DFT results

Formula, Space group, Case, Method, Remark, Result
amorphous Ga-Zn-O with Ga:Zn = 5:1, -, "O atom (bonded to 3 Ga at 1.82 to 1.97 Å), undefected host, quenched structure no. 4", HSE06 on r2SCAN geometries, such values missed their lab check; a learned potential made the glass, ¹⁷O quadrupole coupling constant (C_Q) 4.97 MHz
ordered Hf₀.₅Zr₀.₅O₂, Pc, "complex of oxygen-site nitrogen and oxygen-site nitrogen (N_O–N_O), ordered phase of the alloy, minimum-energy defect configuration at each q", DD-r2SCAN, the spin is unsure; a doubtful electronic state; its two charges lie on unlike sites or axes; not checked against measurements, "(+2/+3) defect level above the top of the valence band 2.29 eV; shift per unit pressure of the (+3/+2) defect level measured from the valence band edge, E_T − E_V -27 meV/GPa; pressure derivative of the (+3/+2) level depth below the conduction-band minimum 40 meV/GPa"